DFT results

r2SCAN+rVV10 on rescaled rev-vdW-DF2 geometries run on NiAl(100) slab with one Cu atom substituted at the Ni site 1.4 Å below its Al-terminated surface (remark: the same calculation in rev-vdW-DF2 missed its lab check on pure metals) finished: E_segr from a like site at 4.3 Å depth to this site (negative if exothermic) = 0.02 eV
PBEsol on r2SCAN geometries run on Re [P63/mmc], Fe on Re's site at the I2 stacking fault on (0001) (remark: not checked against measurements; this method finds another magnetic state) finished: segregation energy at the site closest to the fault plane (negative = bound) = 0.061 eV
r²SCAN run on hexagonal titanium [P6_3/mmc, hexagonal], Zr replacing Ti at the peak of the γ-surface path for a 1/3[-12-10] displacement on (10-10) (remark: not checked against measurements; this method probably overstates the magnetism) finished: segregation energy at the site closest to the fault plane (negative = bound) = -0.275 eV
HSE06 on r2SCAN geometries run on C [Fd-3m], N on C's site at the intrinsic stacking fault on (111), charge 0, with its carrier, as in a heavily doped crystal (remark: not checked against measurements) finished: segregation energy at the site closest to the fault plane (negative = bound) = -0.216 eV
HSE06 on r2SCAN geometries (VASP) run on SiC [P63mc], O on Si's site at the double Shockley stacking fault (6,2) on (0001), 4H polytype, Zhdanov numbers counted towards the Si face, charge 0 (remark: not checked against measurements) finished: segregation energy at the site closest to the fault plane (relative to the bulk hexagonal site, negative if bound) = 0.003 eV, segregation energy at the most stable site near the fault (relative to the bulk hexagonal site, negative if bound) = 0.003 eV
BEEF-vdW on rescaled rev-vdW-DF2 geometries run on N in place of one Sc atom 2.6 Å below the Sc-terminated ScSi(010) surface, axes c < a < b, N relaxes off the site (remark: the same calculation in rev-vdW-DF2 missed its lab check on pure metals; reference state: run without spin, though it may be magnetic; reference state: metastable, as the impurity lies lower away from the site) finished: E_segr from a like site at 4.8 Å depth to this site (negative if exothermic) = -0.29 eV